DFT results

wurtzite AlN alloyed with Zn and Hf at 16.7% and 16.7% of the cation sites, respectively, (0001)-oriented film at +1% epitaxial strain, biaxial, one Al₃₂Zn₈Hf₈N₄₈ special quasirandom structure, uniform switching through the hexagonal layered (h-BN-type) phase / r²SCAN+rVV10 / VTS per cation: 20.76 Å³ / axial ratio c/a of the saddle-point configuration: 1.402 / computed electronic band gap (at the transition state): 1.20 eV
amorphous phase of In-Ga-Zn-O with 1:1:2 cation stoichiometry, O atom (bonded to 2 In and 1 Ga; 3.63 Å from the defect) at interstitial H (charge -1; as a hydroxyl; nearest metals Ga at 2.3 Å, Zn at 2.5 Å, Ga at 2.5 Å, Ga at 2.8 Å and Zn at 3.0 Å) / r²SCAN (remark: such values missed their lab check; a learned potential made the glass; metals trap two of the electrons, and in HSE06 such forms are almost never as stable as charge +1; includes a lasting rearrangement of the glass) / C_Q(¹⁷O): 5.61 MHz / EFG tensor asymmetry: 0.58